| Compound | Symmetry | Theory | Result |
|---|---|---|---|
| CsCl-type GaRh | - | DFT-r2SCAN | electrons per atom (filled shells, Rh 4d) 8.4; band centre from the Fermi level (filled shells, Rh 4d) -3.32 eV; electrons per atom (filled shells, Ga 4s) 1.0; band centre from the Fermi level (filled shells, Ga 4s) -8.35 eV; electrons per atom (filled shells, Ga 4p) 2.0; band centre from the Fermi level (filled shells, Ga 4p) -5.02 eV |
| SnTe2 (tin ditelluride) | #11 | r2SCAN+rVV10 | electrons per atom (filled shells, Sn 5s) 1.6; band centre from the Fermi level (filled shells, Sn 5s) -6.89 eV; electrons per atom (filled shells, Sn 5p) 2.2; electrons per atom (filled shells, Te 5s) 1.8; band centre from the Fermi level (filled shells, Te 5s) -11.19 eV; electrons per atom (filled shells, Te 5p) 4.2 |
| calcium magnesium tungsten oxide (CaMg2WO6) | #146 | DFT-r2SCAN | electrons per atom (filled shells, W 5d) 3.0; band centre from the valence band top (filled shells, W 5d) -4.22 eV; electrons per atom (filled shells, O 2p) 5.2; band centre from the valence band top (filled shells, O 2p) -2.03 eV |
| EuRbPS4 | #11 | r2SCAN+rVV10 | electrons per atom (filled shells, S 3p) 4.6; band centre from the valence band top (filled shells, S 3p) -4.36 eV |
| potassium calcium bromide (K4CaBr6) | #167 | r2SCAN+rVV10 | electrons per atom (filled shells, K 3p) 6.0; band centre from the valence band top (filled shells, K 3p) -11.81 eV; electrons per atom (filled shells, Br 4p) 5.8; band centre from the valence band top (filled shells, Br 4p) -0.87 eV |
| C8H28Cl8N4O2Sn | P-1 | r2SCAN+rVV10 | electrons per atom (filled shells, Cl 3p) 5.5; band centre from the valence band top (filled shells, Cl 3p) -0.88 eV |
| radium magnesium plutonium oxide (Ra2MgPuO6) | #225 | r2SCAN+U | electrons per atom (filled shells, Pu 6d) 1.8; band centre from the valence band top (filled shells, Pu 6d) -3.66 eV; electrons per atom (filled shells, Pu 5f) 4.7; band centre from the valence band top (filled shells, Pu 5f) -2.12 eV; electrons per atom (filled shells, O 2p) 4.9; band centre from the valence band top (filled shells, O 2p) -2.31 eV |
| ZrTaPt4 | C2/m | DFT-r2SCAN | electrons per atom (filled shells, Zr 4d) 2.9; band centre from the Fermi level (filled shells, Zr 4d) -2.94 eV; electrons per atom (filled shells, Ta 5d) 3.8; band centre from the Fermi level (filled shells, Ta 5d) -3.36 eV; electrons per atom (filled shells, Pt 5d) 8.9; band centre from the Fermi level (filled shells, Pt 5d) -3.34 eV |
| LiTlPbCl4 | P21/m | r2SCAN+rVV10 | electrons per atom (filled shells, Cl 3p) 5.5; band centre from the valence band top (filled shells, Cl 3p) -1.59 eV |
| cesium potassium neptunium oxide (Cs2K3NpO6) | #12 | DFT-r2SCAN | electrons per atom (filled shells, Np 5f) 3.5; band centre from the valence band top (filled shells, Np 5f) -1.60 eV; electrons per atom (filled shells, O 2p) 4.8; band centre from the valence band top (filled shells, O 2p) -1.42 eV |
| intermetallic Sc2Pd8Au | #12 | DFT-r2SCAN | electrons per atom (filled shells, Sc 3d) 1.6; band centre from the Fermi level (filled shells, Sc 3d) -2.84 eV; electrons per atom (filled shells, Pd 4d) 9.4; band centre from the Fermi level (filled shells, Pd 4d) -2.76 eV; electrons per atom (filled shells, Au 5d) 9.7; band centre from the Fermi level (filled shells, Au 5d) -4.24 eV |
| intermetallic ScCrNi4 | #216 | DFT-r2SCAN | electrons per atom (filled shells, Sc 3d) 2.0; band centre from the Fermi level (filled shells, Sc 3d) -2.37 eV; electrons per atom (filled shells, Cr 3d) 5.0; band centre from the Fermi level (filled shells, Cr 3d) -1.69 eV; electrons per atom (filled shells, Ni 3d) 8.8; band centre from the Fermi level (filled shells, Ni 3d) -2.09 eV |
| CsUCl4 | C2/c | r2SCAN+U | electrons per atom (filled shells, Cs 5p) 6.0; band centre from the valence band top (filled shells, Cs 5p) -8.25 eV; electrons per atom (filled shells, U 6d) 1.9; electrons per atom (filled shells, U 5f) 3.0; band centre from the valence band top (filled shells, U 5f) -0.59 eV; electrons per atom (filled shells, Cl 3p) 5.4 |
| Tl3Cd2PaSe6 | C2/m | r2SCAN+rVV10 | electrons per atom (filled shells, Tl 6s) 1.9; band centre from the valence band top (filled shells, Tl 6s) -4.37 eV; electrons per atom (filled shells, Tl 6p) 1.0; electrons per atom (filled shells, Cd 4d) 10; band centre from the valence band top (filled shells, Cd 4d) -8.19 eV; electrons per atom (filled shells, Pa 6d) 2.7 |
| K3CmAs2S8 | #15 | r2SCAN+rVV10 | electrons per atom (filled shells, K 3p) 6.0; band centre from the valence band top (filled shells, K 3p) -12.87 eV; electrons per atom (filled shells, Cm 6d) 1.8; electrons per atom (filled shells, Cm 5f) 7.1; band centre from the valence band top (filled shells, Cm 5f) -2.33 eV; electrons per atom (filled shells, As 4s) 1.4 |
| K2GeTe5 | #140 | r2SCAN+rVV10 | electrons per atom (filled shells, K 3p) 6.0; band centre from the valence band top (filled shells, K 3p) -14.30 eV; electrons per atom (filled shells, Ge 4s) 1.4; band centre from the valence band top (filled shells, Ge 4s) -9.30 eV; electrons per atom (filled shells, Ge 4p) 2.4; electrons per atom (filled shells, Te 5s) 1.9 |